Crystal & Space group & Functional & Mean density of states in a window of roughly ±0.4 eV centred on E$_F$ [states/eV per atom] \\
\hline
Hf2Zr2Se5Te3 & Pm & optB88-vdW & 0.226 \\